Hf3VC4 (Pm-3m), Vac(Hf)^{0} defect, relative to the pure elements, supercell of 32 atoms / r²SCAN+SOC (remark: doubtful: it includes the strain energy of another functional's geometry) / defect formation energy 7.4 eV
Zr3Nb2Ge3 (P63/mcm), Zr(Nb)^{0} defect, relative to the pure elements, supercell of 32 atoms / r2SCAN meta-GGA / defect formation energy -0.3 eV
Hf9TiIn2 (P4/mmm) / DFT (PBEsol) / density of states within about 0.4 eV of the Fermi level 1.052 states/eV per atom
AlB6N7 (C2) / HSE06 hybrid DFT / calculated widest gap near the Fermi level 5.311 eV / calculated gap between filled and empty levels 5.311 eV
ZrHfSi2Bi2 (P4mm) / DFT (PBEsol) / calculated band gap 0.0 eV
NaCl-type indium(II) selenide / r2SCAN meta-GGA / volume 25 Å³/atom
InGaSTe (Pm), V(In)^{0} defect (next to 1 In and 3 Te), 32-atom supercell / r2SCAN meta-GGA / largest spin moment on one atom 0.125 μB
CrPdAs(10-10) slab (P-62m), 16.8-Å-thick slab / DFT (PBEsol) / density of states within about 0.2 eV of the Fermi level 0.505 states/eV per atom / spin polarisation near the Fermi level 23.64 % / largest spin moment on one atom 3.381 μB
CoCu (R-3m) / DFT (PBEsol) / density of states within about 0.2 eV of the Fermi level 0.618 states/eV per atom / mean Fermi velocity 4.390 10⁵ m/s / spin polarisation near the Fermi level -47.15 % / largest spin moment on one atom 1.602 μB
MgZrCo (Cmcm) / vdW-DF-cx / energy of formation -0.2 eV/atom
Cr23C6 (Fm-3m) / DFT-LDA (remark: doubtful: it includes the strain energy of another functional's geometry) / energy of formation -0.1 eV/atom; vs expt.: formation enthalpy = -87.2 kcal/mol (298 K)
tetragonal iron hemiboride (I4/mcm), Ge(Fe) defect, 1 out of 16 / r²SCAN+rVV10 / density of states within about 0.4 eV of the Fermi level 0.485 states/eV per atom / spin polarisation near the Fermi level -44.22 % / net spin moment of the cell 33.09 μB / largest spin moment on one atom 2.541 μB